Computed values

With PBEsol, we obtain for Ba5Sr4Mg [P4/mmm] an average DOS within approximately ±0.2 eV of the Fermi level of 1.458 states/eV per atom, a Hill shear modulus of 5.68 GPa, a Young's modulus (Voigt–Reuss–Hill average) of 14.57 GPa, a second-order elastic constant C11 of 21.41 GPa, a second-order elastic constant C12 of 2.91 GPa and a second-order elastic constant C13 of 10.33 GPa. Calculations on a (10-10) slab of ScCoGe [P-62m] (11.0 Å thick film) with PBEsol yield an average DOS within approximately ±0.2 eV of the Fermi level of 0.870 states/eV per atom. With mBEEF, we obtain for the (110) surface of Cr4Fe5 [I4/mmm] (11.8 Å film) an average DOS within approximately ±0.2 eV of the Fermi level of 0.716 states/eV per atom, a spin polarization near the Fermi level of -6.27 % and a maximum spin magnetic moment on a single atom of 2.968 Bohr magnetons. Calculations on CaY3 [P-6m2] with PBEsol yield an average DOS within approximately ±0.2 eV of the Fermi level of 1.855 states/eV per atom and a mean carrier speed at the Fermi energy of 1.553 10⁵ m/s. Calculations on a (001) slab of Zr3As2 [Pnma] (10.1 Å thick film) with r2SCAN+D3(BJ)-ATM yield an average DOS within approximately ±0.2 eV of the Fermi level of 0.700 states/eV per atom. With SCAN+rVV10, we obtain for a (111) slab of Fr2NbBr6 [Fm-3m] (12.4 Å thick film) an average DOS within approximately ±0.2 eV of the Fermi level of 1.376 states/eV per atom. Calculations on a (0001) slab of Mg4NiCu2 [R-3m] (7.0 Å thick film) with HSE06 yield an average DOS within approximately ±0.2 eV of the Fermi level of 0.500 states/eV per atom. With PBEsol+SOC, we obtain for NpIrSn [P-62m] an average DOS within approximately ±0.2 eV of the Fermi level of 1.879 states/eV per atom, a maximum spin magnetic moment on a single atom of 2.985 Bohr magnetons and a largest orbital moment magnitude on any atom of 2.987 Bohr magnetons.